[r²SCAN+rVV10 shifted to the HSE06 gap] Al2TeS2 (space group No. 109): ordinary refractive index at 589 nm = 2.47, refractive index for 589 nm light polarised parallel to the c-axis = 2.48
[r²SCAN+rVV10 shifted to the HSE06 gap] BeRb2Cs2Sb2 (space group No. 166): ordinary refractive index at 589 nm = 2.50, refractive index for 589 nm light polarised parallel to the c-axis = 3.17
[r²SCAN shifted to the HSE06 gap] IrCuS2 (space group No. 10): real part of the refractive index at 589 nm with the electric field 6° off the a axis = 3.84, refractive index nb at 589 nm = 4.25, index of refraction at 589 nm almost perpendicular to the ab-plane = 4.07
[r²SCAN+rVV10 shifted to the HSE06 gap] beta-silver iodide: ordinary refractive index at 589 nm = 2.26, refractive index for 589 nm light polarised parallel to the c-axis = 2.27; vs measured: refractive index 2.21 (hexagonal, at 589 nm, in the basal plane, 298 K), refractive index 2.22 (iodyrite, single crystal, at 589 nm, along c)
[r²SCAN+rVV10 shifted to the HSE06 gap] Sc2I3Br (space group C2/m): refractive index nb at 589 nm = 1.70, refractive index (589 nm, 56° from c) = 2.41, real part of the refractive index at 589 nm with the electric field 20° off the a axis = 2.70
[r²SCAN shifted to the HSE06 gap] Hg2CaCs3F9 (space group No. 164): ordinary refractive index at 589 nm = 1.63, refractive index for 589 nm light polarised parallel to the c-axis = 1.62
[r²SCAN shifted to the HSE06 gap] scandium(III) selenide (space group No. 148): ordinary refractive index at 589 nm = 3.29, refractive index for 589 nm light polarised parallel to the c-axis = 3.30
[r²SCAN+rVV10 shifted to the HSE06 gap] HoSm2Cs3Te6 (space group No. 12): index of refraction at 589 nm for light polarized perpendicular to the ab-plane = 2.63, refractive index nb at 589 nm = 2.86, real part of the refractive index for E ∥ a at 589 nm = 2.86